First-principles data

| formula | system | theory | remark | result |
|---|---|---|---|---|
| reaction Al(hfac)I2* → Al(hfac)I* + I* on Al-terminated θ-CuAl2(001) | hfac: hexafluoroacetylacetonate | RPBE//rev-vdW-DF2 | this method puts whole depositions too far uphill; an adsorbate has partly split | energy change of the surface reaction, each species adsorbed on its own -0.14 eV |
| bare TiN(100) surface | reaction MoCl5 → MoCl4* + Cl* at a full inhibitor layer of 1-hexyne (bound by BuCCH → C6H9* + ½ H2; 5.6 per nm²), 1.78 nm² cell, gas at 10 Pa | transition-state theory on rev-vdW-DF2//r2SCAN+rVV10 | not checked against measurements; from a constrained structure, not a true saddle; the inhibitors move aside, over an unknown barrier; the rate leaves out the wait in a deeper state, so may be far too fast; the top may be a constrained point on the way into the layer; with estimated vibrations | log10 of the back-reaction rate constant in s⁻¹ at 400 °C -6.9; log10 of the reactive sticking probability at 400 °C -7.9 |